Calculated properties

compound & symmetry & method & ΔE$_f$ [eV atom⁻¹] \\
\hline
RbAuS$_2$ & Pmmm, #47 & PBEsol & -0.6 \\